Calculated properties

Formula, System, Method, Remark, ²H quadrupole coupling constant C_Q [MHz], Electric-field-gradient (EFG) asymmetry η
amorphous In-Zn oxide (In:Zn = 1:5), "H atom (of a hydroxyl; nearest O at 1.022 and 1.56 Å; its O has Zn at 1.99 Å (which has 4 O), Zn at 2.07 Å (4 O), In at 2.17 Å (5 O)) at interstitial H (charge +1; as a hydroxyl; nearest metals Zn at 2.4 Å, Zn at 2.5 Å, Zn at 2.5 Å, Zn at 2.6 Å and In at 2.7 Å)", HSE06 on r2SCAN geometries, "such values missed their lab check, which had only other elements; a learned potential made the glass", 0.146, 0.04